Simulation summary

[001] symmetric tilt boundary Σ17(410) in Au (fcc) by DFT (PBEsol) (remark: not checked against measurements) => work of separation 1.92 J m⁻²
CH3CHCH2 adsorbed on Ir(211) by rev-vdW-DF2 => closest C(ads)–Ir(surf) contact 2.12 angstrom, longest C-H bond length in the adsorbate 1.11 angstrom, longest C-C bond length in the adsorbate 1.52 angstrom
non-crystalline Ga-Zn oxide of metal composition Ga:Zn = 1:1, Zn atom (bonded to 4 O; 3.08 Å from the defect) at an O vacancy holding one H (charge -1; as H on metal; the missing O was bonded to 2 Ga and 1 Zn; nearest metals Ga at 1.9 Å, Zn at 1.9 Å, Ga at 2.4 Å, Zn at 3.2 Å and Ga at 3.3 Å) by LAK on r2SCAN geometries (remark: such values missed their lab check; a learned potential made the glass; metals trap two of the electrons, and in HSE06 such forms are almost never as stable as charge +1) => ⁶⁷Zn NMR quadrupolar coupling parameter C_Q -21.5 MHz
InGaZnO4 (No. 10), fluorine–lithium defect pair (F_O–Li_Zn), with its cations ordered, in its lowest form at each charge by HSE06 hybrid DFT (remark: the supercell may bias an open shell's anisotropy; not checked against measurements) => formation energy change ΔE_form at the VBM for defect charge +1 and a -1.5% hydrostatic change in cell volume 25 meV, formation energy change ΔE_form at the VBM for defect charge +1 and a +1.5% hydrostatic change in cell volume -37 meV, formation energy at +2% (001) biaxial strain relative to the unstrained crystal, charge state +1, Fermi level at the valence band maximum -30 meV, change in defect formation energy at -1% strain under uniaxial stress along [100], charge state +1, Fermi level at the VBM 9 meV, change in defect formation energy at +1% strain under uniaxial stress along [100], charge state +1, Fermi level at the VBM -11 meV
cubic diamond (C), gallium at a substitutional site (Ga_C), net spin 1 μB at charge 0 and 0 μB at charge -1 by r2SCAN + one-dimensional multiphonon theory with HSE06 coupling (remark: the carrier changes its orbital on the way; from an extrapolated curve; other routes probably dominate; such values missed their lab check badly, and real capture can be far faster) => σ_p (direct multiphonon, 300 K, q = -1) 1.2e-16 cm²
AlP (No. 216), slip by 1/2[1-10] on (110) by r2SCAN meta-GGA (remark: not checked against measurements) => unstable stacking energy, atoms relaxed laterally as well as along the fault normal 1734 mJ/m², normalized displacement at the GSFE curve maximum, with sideways relaxation also allowed 0.5
diamond cubic Si, magnesium at a substitutional site (Mg_Si), charge -1, spin 1/2, about C3v symmetry, nucleus: Si with 3 Si at 2.32 to 2.34 Å and 1 Mg at 2.51 Å, 4.17 Å from the atom with the most spin, mean of 3 alike by PBEsol on HSE06 geometries => spin-up minus spin-down electron count in the atom's Voronoi cell 0.029 electrons
Li–Cl pair (neutral atoms, isolated), lowest electronic state found, spin-unrestricted by scalar-relativistic Hartree-Fock (remark: unlike r2SCAN's) => number of excess majority-spin electrons at a distance of 0.1 Å 0.00, number of excess majority-spin electrons at a distance of 0.2 Å 2
transfer of one hydrogen atom from adsorbed Mo(NH3)F to the Mo/N-terminated β-Mo2N(001) surface to leave adsorbed Mo(NH2)F by rev-vdW-DF2 (remark: this method missed its lab check) => activation energy from the adsorbed reactant 0.59 eV
bare, unpassivated (110) RuAl, surface Al atom (bonded to 6 Ru and 3 Al, and to O of the adsorbate; level with the adsorbate-free surface's top heavy atom; one of 2 alike) beside reacted SiMe3(OMe) (split into C3H9OSi (on Al and Ru) and CH3 (on Al and Ru)), coverage 1.00 per nm² by r2SCAN on r2SCAN+rVV10 geometries (remark: other products may be lower) => ground-state partial charge on Al from Bader analysis 1.89 e, Bader charge on core-ionised Al, counting the hole's positive charge 0.69 e
monoclinic ZrO2 (No. 14), substitutional mercury on the zirconium site (Hg_Zr), net spin 1 μB at charge -1 and 0 μB at charge -2 by r2SCAN meta-GGA (remark: one charge is never the lowest (negative U); such values missed their lab check) => Franck–Condon relaxation energy in charge state -1 after a vertical transition from charge state -2 0.64 eV, Huang–Rhys factor S for relaxation in charge state -1 from the geometry of charge state -2 18, effective phonon frequency ħΩ for charge state -1 in the -1/-2 configuration coordinate diagram 25 meV, Franck–Condon relaxation energy in charge state -2 after a vertical transition from charge state -1 0.83 eV, Huang–Rhys factor S for relaxation in charge state -2 from the geometry of charge state -1 24, effective phonon frequency ħΩ for charge state -2 in the -1/-2 configuration coordinate diagram 27 meV
the gas-phase dissociative ionization e⁻ + GeCl2Br2 → GeCl2Br + Br⁺ + 2 e⁻ by ωB97M-V//ωB97X-D3(BJ) (remark: not checked against measurements) => E_th (thermochemical, 0 K) 14.76 eV